Computed values

At the r2SCAN level, K2Zn6O7 in P42/mnm (biaxially strained by -0.8% in the (001) plane) (remark: doubtful) shows a hole effective mass (harmonic mean over directions) of 1.424 m₀.

At the PBEsol level, ZrO2 in Pnma (remark: doubtful) shows a hole effective mass (harmonic mean over directions) of 4.243 m₀.